Computed values

| Compound | Symmetry | Method | R(450 nm) [%] | R(550 nm) [%] | R(633 nm) [%] | R(650 nm) [%] |
|---|---|---|---|---|---|---|
| Pd3ZnAl2 | P4/mmm | r2SCAN meta-GGA | 28 | 61 | 83 | 85 |
| Y2Cu2Ga | C2/c | r2SCAN meta-GGA | 43 | 62 | 65 | 65 |
| Sr2Ni2Sn2N | C2/m | r2SCAN meta-GGA | 45 | 49 | 50 | 51 |
| Sc4Ni2GaGe4 | C2/m | r2SCAN meta-GGA | 48 | 50 | 52 | 51 |
| Sc3Pd2 | P4/mbm | r2SCAN meta-GGA | 37 | 52 | 59 | 60 |
| SrCa2Ag2 | I4/mmm | r2SCAN meta-GGA | 65 | 72 | 75 | 76 |
| CaYGaGe | Amm2 | r2SCAN meta-GGA | 45 | 40 | 44 | 45 |
| Pd2Ge | Pnma | r2SCAN meta-GGA | 51 | 57 | 55 | 55 |
| LaTiRh2Al | I-4m2 | r2SCAN meta-GGA | 56 | 51 | 50 | 51 |
| TiPd9Te2 | P4/mmm | r2SCAN meta-GGA | 55 | 61 | 61 | 62 |
| Y2PdZn4Ga3 | P-4m2 | r2SCAN meta-GGA | 47 | 50 | 55 | 57 |
| Pd4InSb12 | Im-3 | r2SCAN+rVV10 | 60 | 56 | 58 | 59 |